| crystal | case | theory | remark | quadrupole coupling C_Q of ⁶⁷Zn [MHz] |
|---|---|---|---|---|
| In-Ga-Zn oxide (amorphous, 10:1:1 metal atomic ratio) | Zn atom (bonded to 4 O; 2.82 Å from the defect) at an O vacancy holding one H (charge -1; as H on metal; the missing O was bonded to 4 In; nearest metals In at 2.0 Å, In at 2.0 Å, In at 2.5 Å, In at 2.5 Å and Zn at 3.4 Å) | HSE06 on r²SCAN geometries | such values missed their lab check; a learned potential made the glass; it may ionize in a larger cell; metals trap two of the electrons, and in HSE06 such forms are almost never as stable as charge +1 | 20.7 |